First-principles data

ordered Hf0.75Zr0.25N (C2/m, monoclinic), +1.5% strain applied along the [010] axis | r2SCAN meta-GGA | cell volume per atom: 11.7 Å³ per atom
ZrMoC2 (P4/mmm, tetragonal), ε_biax = +1.5% in the (001) plane | DFT (PBEsol) | cell volume per atom: 11.5 Å³ per atom
ordered Sn0.4Si0.6 (Imm2, orthorhombic), ε_biax = +0.5% in the (100) plane | GFN1-xTB (tight binding) | cell volume per atom: 25.9 Å³ per atom
ordered GaP0.5As0.5 (P3m1, trigonal) | DFT (PBEsol) | cell volume per atom: 21.4 Å³ per atom
In3P2Sb (P3m1) | DFT-LDA | cell volume per atom: 27.7 Å³ per atom
CeLaCu4 (F-43m, cubic) | DFT (PBEsol) | cell volume per atom: 17.0 Å³ per atom
CsSnClI2 (P4/mmm), at 1 GPa | DFT (PBE) | cell volume per atom: 42.7 Å³ per atom
ScIn2N3 (Cmc2_1, orthorhombic), +0.5% strain applied along the [001] axis | DFT (PBE) | cell volume per atom: 15.5 Å³ per atom